Calculated properties

| Formula | Symmetry | System | Method | Third-order anharmonic force in classically sampled thermal configurations as a percent of the harmonic force | Four-phonon share of heat-carrying phonon scattering in per cent | Tunnelling contribution as a percentage of thermal conductivity |
|---|---|---|---|---|---|---|
| Ca3Al2As4 | Pnnm | at 600 K | r²SCAN | 26 | 18 | 14 |
| Gd2W2O9 | P21/c | at 300 K | r²SCAN | 14 | 5 | 21 |